Task: estimate the r2SCAN meta-GGA result for the (111) face of neodymium magnesium zirconium oxide (Nd2MgZrO6) (No. 14).
Answer: γ_surf 1.34 J/m2

Task: estimate the r2SCAN meta-GGA result for the (001) face of Sr3CaMn3TiO12 (No. 28) (remark: may be polar).
Answer: γ_surf 1.23 J/m2